SOGGA predicts that Fr$_{5}$BrClI$_{3}$ (space group Cm) has a Fr$_{5}$Br$_{2}$I$_{3}$–Fr$_{5}$Cl$_{2}$I$_{3}$ mixing energy (C2/m endmembers as reference) of 0.272 meV/atom.